Simulation summary

hexagonal In2Bi [P63/mmc], (11-20)-oriented surface, 11.0 Å thin film
functional: PET-OMat-S (machine-learned potential)
surface energy: 0.3 J/m²